Calculated properties

formula  case  method  remark  atoms-in-molecules (AIM) charge on O in the ground state [e]  Bader charge of O with the core hole (hole charge included) [e]
α-cristobalite SiO$_{2}$(101) with 4.9 Q³ silanols/nm²  surface O atom (bonded to H and Si, and to Zr of the adsorbate; 0.1 Å above the adsorbate-free surface's top heavy atom) beside the adsorbed product of the step O-H* + Zr(NEtMe)4 → O-Zr(NEtMe)3* + HNEtMe, surface coverage 0.61 nm⁻²  r2SCAN on r2SCAN+rVV10 geometries  the product may have lower forms  -1.47  -0.89